Calculated properties

Q: What does PET-OMat-S (machine-learned potential) give for orthorhombic TaTi2C (No. 65)?
A: The atomic volume is 14.5 A^3/atom.